First-principles data

Pt4Ni3Al2 (C2/m), Pd substituting for Pt (next to 4 Al, 4 Ni and 4 Pt), 1 in 16
functional: r2SCAN
DOS within ~0.4 eV of E_F: 0.964 states/eV per atom

NiO2 (P63mc), sheet, 4 layers
functional: rev-vdW-DF2
calculated bandgap energy: 1.1 eV

chalcopyrite CdSnP2 (I-42d), Se substituting for Sn, 1 in 8
functional: r2SCAN+D3(BJ)-ATM+SOC
remark: doubtful: it includes the strain energy of another functional's geometry
substitution energy E_sub: 2.6 eV

Co8 Ir1(0 0 1) surface (I4/mmm, #139), film 5.3 angstroms in thickness
functional: PBEsol+DMFT
calculated bandgap energy: 0.0 eV